DFT results

At the r2SCAN molecular dynamics level, the recoil ejection of NH3 from the surface of GaN(0001), with NH2 on three in four of the top Ga atoms and NH3 on the rest (kick along the outward normal to the group NH3 as a whole, which has 1 N-Ga bond to the surface and whose N lies 0.55 Å below the highest atom, 1.05 nm² cell at 0 K, one trajectory after a recoil of 2.521 eV) (remark: may be off, as the trajectory didn't conserve energy well) shows an E_kin,⊥(NH3) at t = 134.8 fs of 0.28 eV.